vacancy-compensated N-doped HfO₂ (monoclinic, P21/c) with 3.12% N on anion sites and 1.56% vacancies on O sites, sharing the in-plane lattice of the polar phase's (001) film at -2% biaxial strain, in the orientation where its own energy is lowest, Hf₃₂O₆₁N₂ computational cell; r2SCAN+rVV10; effective coordination number of Hf: 6.6; mean bond length of Hf: 2.107 Å; effective coordination number of N: 3.8; mean bond length of N: 2.111 Å; effective coordination number of O: 3.4; mean bond length of O: 2.106 Å
polar orthorhombic (Pca21) ZrO2 with Ga on 6.25% of the cation sites and compensating vacancies on 1.56% of the O sites, (001) film at -1% biaxial strain, one quasi-random Zr30Ga2O63 cell, uniform polarization reversal with oxygen crossing the cation planes, through Pbcm; HSE06 on r2SCAN+rVV10 geometries (remark: not checked against measurements); switching barrier: 150.8 meV per formula unit
niobium disilicide (space group P6₂22, no. 180), unsupported (0001) film with a thickness of 1.32 nm, made, decomposed using atomic-sphere projections, conduction along [11-20] at 300 K, film of 6 atomic planes; DFT-r2SCAN; share of the ballistic conductance (layer 1 from the top, Nb/Si): 23.6 %; share of the ballistic conductance (layer 2 from the top, Nb/Si): 11.4 %; share of the ballistic conductance (layer 3 from the top, Nb/Si): 10.8 %; share of the ballistic conductance (layer 4 from the top, Nb/Si): 6.5 %; share of the ballistic conductance (layer 5 from the top, Nb/Si): 16.0 %; share of the ballistic conductance (layer 6 from the top, Nb/Si): 31.7 %
bare W(110), N atom (bonded to N, and to 3 W of the surface) of intact adsorbed N2O, coverage 0.88 per nm²; r2SCAN+rVV10 (remark: at best metastable, as a reacted form is lower); bond length N-N: 1.39 Å; shortest bond length N-W (to the surface): 2.05 Å; longest bond length N-W (to the surface): 2.36 Å; height above the adsorbate-free surface's top heavy atom: 1.3 Å
InGaZnO4 (space group P2/m), Zn on Ga's site next to a vacancy of O, Ga and Zn ordered in rows, charge 0, spin 1/2, on the O site with 2 Ga and 2 Zn at a mean 1.99 Å, about Cs symmetry, nucleus: O with 2 Ga at 1.87 to 1.95 Å and 2 Zn at 2.05 to 2.21 Å, 2.21 Å from the atom with the most spin, mean of 2 alike; DD-PBE0 on HSE06 geometries (remark: this charge is never the stable one); isotropic ¹⁷O hyperfine coupling a: -57.5 MHz; axial ¹⁷O hyperfine coupling b (A∥ = a + 2b): -5.39 MHz; net spin on the atom (in its Voronoi cell): 0.042 electrons
amorphous oxide of In and Zn in the atomic ratio 5:1, O atom (bonded to 4 In; 2.73 Å from the defect) at an O vacancy (charge +2; the missing O was bonded to 4 In; nearest metals In at 2.4 Å, In at 2.4 Å, In at 2.5 Å, In at 2.6 Å and Zn at 3.7 Å); DFT-r2SCAN (remark: such values missed their lab check; a learned potential made the glass); quadrupole coupling C_Q of ¹⁷O: -2.32 MHz; field-gradient asymmetry η: 0.83
gaseous SiH(NEt2)2, name: bis(diethylamido)hydridosilicon; G0W0@ωB97X-D3(BJ)//ωB97X-D3(BJ) (remark: not checked against measurements); binding energy of occupied level 19 (counted from the highest, with levels of like energy grouped): 16.5 eV; binding energy of occupied level 20 (counted from the highest, with levels of like energy grouped): 17.4 eV; binding energy of occupied level 21 (counted from the highest, with levels of like energy grouped): 18.9 eV; binding energy of occupied level 22 (counted from the highest, with levels of like energy grouped): 19.4 eV; binding energy of occupied level 23 (counted from the highest, with levels of like energy grouped): 20.8 eV; binding energy of occupied level 24 (counted from the highest, with levels of like energy grouped): 23.0 eV
amorphous In-Ga-Zn-O (In:Ga:Zn = 2:3:1), Ga atom (bonded to 4 O; to 5 O without the defect; 3.66 Å from the defect) at interstitial H (charge +1; as a hydroxyl; nearest metals Ga at 2.3 Å, In at 2.6 Å, In at 2.7 Å, In at 2.9 Å and In at 2.9 Å); LAK on r2SCAN geometries (remark: such values missed their lab check; a learned potential made the glass); quadrupole coupling C_Q of ⁷¹Ga: 19.8 MHz
aqueous Si-Si cleavage reaction between HF and the SiH(SiH₃)₂-SiH₃ cluster model of silicon, associative alternative to the lowest reaction path identified, at 1 M etchant with 2 more explicit waters; ωB97M-V/SMD//B3LYP-D4 (remark: this method missed its lab check); Gibbs energy barrier at 25 °C (largest rise from the reactants or any minimum reached first): 135.6 kJ/mol
monoclinic gallium(III) oxide, calcium-zinc pair (CaGa–ZnGa), charge -1, spin 1/2, on the Ga site with 4 O at a mean 1.84 Å and the Ga site with 6 O at a mean 2.00 Å, about C1 symmetry, nucleus: O with 1 Ga at 1.86 Å, 1 Zn at 1.97 Å and 1 Ca at 2.24 Å, with the most spin; PBEsol on HSE06 geometries; isotropic ¹⁷O hyperfine coupling a: -29.1 MHz; axial ¹⁷O hyperfine coupling b (A∥ = a + 2b): -85.7 MHz; quadrupole coupling eQVzz/h of ¹⁷O: -7.41 MHz; net spin on the atom (in its Voronoi cell): 0.565 electrons
alpha-Al2O3 (space group R-3c), Cl on O's site next to Ge on Al's site, charge -1, spin 1/2, about C1 symmetry, nucleus: O with 4 Al at 1.86 to 1.99 Å, 2.81 Å from the atom with the most spin; DD-PBE0 on HSE06 geometries; isotropic ¹⁷O hyperfine coupling a: -54.7 MHz; axial ¹⁷O hyperfine coupling b (A∥ = a + 2b): -5.42 MHz; quadrupole coupling eQVzz/h of ¹⁷O: 2.32 MHz; net spin on the atom (in its Voronoi cell): 0.049 electrons
amorphous oxide of Ga and Zn in the atomic ratio 5:1, O atom (neighbours Ga at 1.82 Å (which has 4 O), Ga at 1.94 Å (4 O), Ga at 1.94 Å (5 O); H at 2.29 Å; 2.29 Å from the defect) at an O vacancy with one H 2.2 Å away (charge -1; as H on metal; the missing O was bonded to 2 Ga and 1 Zn; the metals nearest to the vacant site are Ga at 1.4 Å, Ga at 1.6 Å, Zn at 2.4 Å, Ga at 2.7 Å and Zn at 3.1 Å); HSE06 ΔSCF on r2SCAN geometries (remark: not checked against measurements; a learned potential made the glass; metals trap two of the electrons; without the cell's charged background, about 0.2 eV higher per unit of positive charge); core-level O 1s binding-energy shift (relative to its element's mean in the defect-free film): -0.70 eV
reactant complex of the gas-phase ligand exchange Nb((CH3)3CN)(N(CH3)2)3 + Zn(C2H5)2 → Nb((CH3)3CN)(N(CH3)2)2(C2H5) + Zn(N(CH3)2)(C2H5), singlet spin state; ωB97X-D3(BJ); Nb-N distance (bond that the reaction breaks): 2.03 Å; Nb-N Mayer bond order (bond that the reaction breaks): 0.73; Zn-C distance (bond that the reaction breaks): 2.00 Å; Zn-C Mayer bond order (bond that the reaction breaks): 1.01; Nb-C distance (bond that the reaction forms): 3.78 Å; Nb-C Mayer bond order (bond that the reaction forms): 0.00
aluminum nitride, vanadium replacing aluminum, total magnetic moment 0 μB for q = +2 and 1 μB for q = +1; DFT-r2SCAN (remark: such values missed their lab check); relaxation energy (charge +2, from the geometry of charge +1): 0.70 eV; Huang Rhys factor (charge +2, from the geometry of charge +1): 8.0; effective phonon energy (charge +2, along the +2/+1 configuration coordinate): 81 meV; relaxation energy (charge +1, from the geometry of charge +2): 0.73 eV; Huang Rhys factor (charge +1, from the geometry of charge +2): 8.5; effective phonon energy (charge +1, along the +2/+1 configuration coordinate): 79 meV
Ir(111) (clean), band of the Al-C stretch of CH3 bonded to Al (mixed with the rock of CH3 bonded to Al; one mode per cell) at the reacting site before the step Cl* + AlMe2* → AlMe2Cl (earlier: AlMe2Cl monomer dissociates at its bond to Cl), cell area 1.0 nm²; DFT-PBEsol; mean length of the stretching bonds: 1.949 Å
hydrolytic Si-O bond cleavage in SiH₂(SiH₃)-OH, representing silicon, by water in water, pure water, 3 explicit water molecules added, via the associative pathway; ωB97M-V/SMD//B3LYP-D4 (remark: this method missed its lab check); electronic energy of the reactant complex relative to the separated reactants: -28.5 kJ/mol; electronic energy of the first transition state relative to the separated reactants (Si-O forms and 2 H transfers): 48.8 kJ/mol; electronic energy of the intermediate relative to the separated reactants (adduct): 45.1 kJ/mol; electronic energy of the second transition state relative to the separated reactants (Si-O breaks and 2 H transfers): 48.7 kJ/mol; electronic energy of the product complex relative to the separated reactants: -29.2 kJ/mol